the relaxation of a second structure type (r2SCAN) gives ScRhSe (F-43m) a calculated functional's gap in the ZrBeSi-type form of 0.00 eV.
the relaxation of a second structure type (r2SCAN) gives YRhTe (#216) a calculated functional's gap in the ZrBeSi-type form of 0.00 eV.